Simulation summary

a film of Pt(001) on α-silicon nitride-structured Si$_{3}$N$_{4}$(0001) was studied in r²SCAN+rVV10 (remark: this method failed its lab check), where its work of separation (WoS) equals 2.41 J m⁻², its adhesion energy W$_{ad}$ (capped at twice the metal's surface energy) equals 2.41 J m⁻² and its equilibrium contact angle equals 92 deg.